{"compound": "K3CeP2S8", "space_group": "P21/c", "system": "(100) surface, ending in P over 2 S, from the bulk band edges", "method": "r2SCAN+rVV10", "valence band maximum below the vacuum level [eV]": 4.71}